According to transition-state theory on optB88-vdW//r2SCAN+rVV10, the reaction MoF6 → MoF5* + F* at a full inhibitor layer of butanal (bound by butanal → C4H7O* + ½ H2; 4.0 per nm²), less one molecule per cell, on clean (110) surface of tungsten (1.48 nm² cell, gas at 10 Pa) (remark: not checked against measurements; the product can fall back, so it assumes a further step that takes 1 s; with estimated vibrations) has a log10 of the net rate per site in s⁻¹, ignoring competing reactions (250 °C) of 1.1, a log10 of the net rate per site in s⁻¹, ignoring competing reactions (400 °C) of 0.8 and a log10 of the net rate per site in s⁻¹, ignoring competing reactions (550 °C) of 0.7.

According to transition-state theory on optB88-vdW//r2SCAN+rVV10, the reaction O-H* + Ir(MeCp)(chd) → O-Ir(chd)* + MeCpH (Ir(MeCp)(chd) = (1,3-cyclohexadiene)(methylcyclopentadienyl)iridium) at a full inhibitor layer of (dimethylamino)trimethylsilane (bound by SiMe3(NMe2) + H* → SiC3H9* + C2H7N; 2.8 per nm²), less one molecule per cell, on amorphous SiO$_{2}$ film surface with an areal OH density of 4.1/nm² (1.45 nm² cell, gas at 10 Pa) (remark: not checked against measurements; one patch of a glass that a learned potential made; the slab has a lower form; with estimated vibrations) has a log10 of the net rate per site in s⁻¹, ignoring competing reactions (150 °C) of -11.2, a log10 of the net rate per site in s⁻¹, ignoring competing reactions (250 °C) of -9.2 and a log10 of the net rate per site in s⁻¹, ignoring competing reactions (350 °C) of -7.9.

According to transition-state theory on rev-vdW-DF2//r2SCAN+rVV10, the reaction RuEt(CO)2* + H2 → RuH(CO)2* + C2H6 on amorphous Al2O3 with 7.2 OH per nm², carrying the product of O-H* + RuCpEt(CO)2 → O-RuEt(CO)2* + CpH (1.11 nm² cell, gas at 10 Pa) (remark: not checked against measurements; a higher saddle may lie on the way; one patch of a glass that a learned potential made; the precursor's own reaction is doubtful; the slab has a lower form) has a log10 of the net rate per site in s⁻¹, ignoring competing reactions (150 °C) of -5.3, a log10 of the net rate per site in s⁻¹, ignoring competing reactions (250 °C) of -3.8, a log10 of the net rate per site in s⁻¹, ignoring competing reactions (350 °C) of -2.8 and a log10 of the net rate per site in s⁻¹, ignoring competing reactions (450 °C) of -2.1.

At the transition-state theory on r2SCAN+rVV10 level, the reaction O-H* + InMe3 → O-InMe2* + CH4 (InMe3 = trimethylindium) at a full inhibitor layer of (dimethylamino)trimethylsilane (bound by SiMe3(NMe2) + H* → SiC3H9* + C2H7N; 2.5 per nm²), less one molecule per cell, on amorphous HfO$_{2}$ film surface with an areal OH density of 6.7/nm² (1.19 nm² cell, gas at 10 Pa) (remark: not checked against measurements; one patch of a glass that a learned potential made; with estimated vibrations) shows a log10 of the net rate per site in s⁻¹, ignoring competing reactions (150 °C) of 2.0, a log10 of the net rate per site in s⁻¹, ignoring competing reactions (250 °C) of 1.1 and a log10 of the net rate per site in s⁻¹, ignoring competing reactions (350 °C) of 0.5.

According to transition-state theory on ωB97M-V//r2SCAN+rVV10, the reaction Si-H* + Hf(NEtMe)4 → Si-Hf(NEtMe)3* + HNEtMe (Hf(NEtMe)4 = tetrakis(ethylmethylamido)hafnium) on H-covered Si$_{0.5}$Ge$_{0.5}$(100)-(2×1) in which both atoms of every dimer carry one H each (1.22 nm² cell, gas at 10 Pa) (remark: r2SCAN+rVV10 missed its lab check on sticking probabilities; crowded by its periodic images; one random arrangement of the alloy; with estimated vibrations) has a log10 of the net rate per site in s⁻¹, ignoring competing reactions (150 °C) of -2.3, a log10 of the net rate per site in s⁻¹, ignoring competing reactions (250 °C) of -2.5, a log10 of the net rate per site in s⁻¹, ignoring competing reactions (350 °C) of -2.7 and a log10 of the net rate per site in s⁻¹, ignoring competing reactions (450 °C) of -2.7.

According to transition-state theory on r2SCAN+rVV10, the reaction AlCl3 → AlCl* + Cl* + Cl* (in which further bonds part too) on bare Mo(110) (1.12 nm² cell, gas at 10 Pa) (remark: this method missed its lab check on sticking probabilities; other bonds change too; the saddle may be that of another motion; with estimated vibrations) has a log10 of the net rate per site in s⁻¹, ignoring competing reactions (150 °C) of 4.3, a log10 of the net rate per site in s⁻¹, ignoring competing reactions (250 °C) of 4.3, a log10 of the net rate per site in s⁻¹, ignoring competing reactions (350 °C) of 4.3 and a log10 of the net rate per site in s⁻¹, ignoring competing reactions (450 °C) of 4.2.

At the transition-state theory on optB88-vdW//r2SCAN+rVV10 level, the reaction Al(iBu)3 → Al(iBu)2* + iBu* (Al(iBu)3 = triisobutylaluminium) at a full inhibitor layer of aniline (bound by aniline → C6H6N* + ½ H2; 1.9 per nm²) on clean (0001) surface of ruthenium (1.57 nm² cell, gas at 10 Pa) (remark: not checked against measurements; an unconfirmed saddle; the product can fall back, so it assumes a further step that takes 1 s; with estimated vibrations) shows a log10 of the net rate per site in s⁻¹, ignoring competing reactions (150 °C) of -11.9, a log10 of the net rate per site in s⁻¹, ignoring competing reactions (250 °C) of -9.6 and a log10 of the net rate per site in s⁻¹, ignoring competing reactions (350 °C) of -8.1.

According to transition-state theory on optB88-vdW//r2SCAN+rVV10, the reaction [C6H6N]* + Ta(NMe2)5 → NMe2* + [C6H6N]Ta(NMe2)4* (Ta(NMe2)5 = pentakis(dimethylamido)tantalum) at a full inhibitor layer of aniline (bound by aniline → C6H6N* + ½ H2; 3.9 per nm²) on bare cubic TaN(100), distorted (1.54 nm² cell, gas at 10 Pa) (remark: not checked against measurements; from a constrained structure, not a true saddle; its electronic state is in doubt; the final products' energy is unknown; the ideal slab's distortion is peculiar to this cell; with estimated vibrations) has a log10 of the net rate per site in s⁻¹, ignoring competing reactions (150 °C) of -87.2, a log10 of the net rate per site in s⁻¹, ignoring competing reactions (250 °C) of -71.6 and a log10 of the net rate per site in s⁻¹, ignoring competing reactions (350 °C) of -61.0.

At the transition-state theory on r2SCAN+rVV10 level, the reaction [C5H7O2]* + Ru(cymene)(chd) → [C5H7O2]Ru(cymene)* + chd (Ru(cymene)(chd) = (1,3-cyclohexadiene)(p-cymene)ruthenium) at a full inhibitor layer of acetylacetone (enol) (bound by Hacac + NH2* → C5H7O2* + NH3; 3.4 per nm²), less one molecule per cell, on amorphous Si$_{3}$N$_{4}$ with 4.3 NH$_{2}$ and 4.3 NH per 100 Å² of surface (1.16 nm² cell, gas at 10 Pa) (remark: not checked against measurements; a spectator ligand has slipped on or left its metal; crowded by its periodic images; from a constrained structure, not a true saddle; its edge-sharing tetrahedra may be unusually reactive; one patch of a glass that a learned potential made; the products lie above the transition state; the slab has a lower form; with estimated vibrations) shows a log10 of the net rate per site in s⁻¹, ignoring competing reactions (150 °C) of -23.6, a log10 of the net rate per site in s⁻¹, ignoring competing reactions (250 °C) of -19.1 and a log10 of the net rate per site in s⁻¹, ignoring competing reactions (350 °C) of -16.1.

According to transition-state theory on optB88-vdW//r2SCAN+rVV10, the reaction ZrCl4 → ZrCl3* + Cl* at a full inhibitor layer of butanethiol (bound by BuSH → C4H9S* + ½ H2; 5.6 per nm²) on bare TiN(100) (1.78 nm² cell, gas at 10 Pa) (remark: not checked against measurements; from a constrained structure, not a true saddle; other bonds change too; the inhibitors move aside, over an unknown barrier; the reference layer relaxed to a lower form; the top is only an upper limit; the top may be a constrained point on the way into the layer; with estimated vibrations) has a log10 of the net rate per site in s⁻¹, ignoring competing reactions (150 °C) of -32.7, a log10 of the net rate per site in s⁻¹, ignoring competing reactions (250 °C) of -26.6 and a log10 of the net rate per site in s⁻¹, ignoring competing reactions (350 °C) of -22.5.

According to transition-state theory on optB88-vdW//r2SCAN+rVV10, the reaction O-H* + Ru(acac)3 → O-Ru(acac)2* + Hacac (Ru(acac)3 = tris(acetylacetonato)ruthenium) on hydroxylated monoclinic ZrO$_{2}$ ($\bar{1}$11) surface with a bridging OH density of 4.5 nm⁻² (1.33 nm² cell, gas at 10 Pa) (remark: r2SCAN+rVV10 missed its lab check on sticking probabilities; a lower, reacted state exists; an upper limit; crowded by its periodic images) has a log10 of the net rate per site in s⁻¹, ignoring competing reactions (150 °C) of 2.2, a log10 of the net rate per site in s⁻¹, ignoring competing reactions (250 °C) of 1.2, a log10 of the net rate per site in s⁻¹, ignoring competing reactions (350 °C) of 0.3 and a log10 of the net rate per site in s⁻¹, ignoring competing reactions (450 °C) of -0.3.

According to transition-state theory on rev-vdW-DF2//r2SCAN+rVV10, the reaction Ru(EtCp)2 → Ru(EtCp)* + EtCp* (Ru(EtCp)2 = bis(ethylcyclopentadienyl)ruthenium) at a full inhibitor layer of (dimethylamino)trimethylsilane (bound by SiMe3(NMe2) → SiC5H14N* + ½ H2; 1.9 per nm²) on clean (110) surface of copper (1.08 nm² cell, gas at 10 Pa) (remark: not checked against measurements; a surface atom is drawn up, over an unknown barrier; from a constrained structure, not a true saddle; the final products' energy is unknown; the inhibitors move aside, over an unknown barrier; with estimated vibrations) has a log10 of the net rate per site in s⁻¹, ignoring competing reactions (150 °C) of -39.0, a log10 of the net rate per site in s⁻¹, ignoring competing reactions (250 °C) of -31.7 and a log10 of the net rate per site in s⁻¹, ignoring competing reactions (350 °C) of -26.7.